Calculated properties

## orthorhombic VSc3O4Cl4 (space group Fmm2, #42)
HSE06+D3(BJ) results
remark: doubtful: it includes the strain energy of another functional's geometry
ΔE_mix vs. Pmmn ScOCl and Pmmn VOCl: 8.204 meV per atom